Q: What does r²SCAN give for zinc at the chromium position (ZnCr) in Nb2CrCo3 (P63/mmc, #194) (16.7% Zn doping)?
A: The density of states N(E) averaged over approximately EF ± 0.4 eV is 1.166 states/eV per atom.